DFT results

According to r2SCAN, Si substituting for Ga neighboring Be substituting for Ga (Si_{Ga}–Be_{Ga}) in zinc-blende gallium arsenide (F-43m) (in the q = 0 charge state) has a Bader charge on a single As atom at 1.3 Å from the defect centre of -0.94 e, an avg. Bader charge (2 As sites, 3.0 Å from defect center) of -0.91 e, an avg. Bader charge (2 As sites, 3.1 Å from defect center) of -0.75 e, an avg. Bader charge (4 Ga sites, 3.4 Å from defect center) of 0.66 e, a Bader charge on a single As atom at 4.1 Å from the defect centre of -0.91 e and a Bader charge on a single As atom at 4.2 Å from the defect centre of -0.74 e.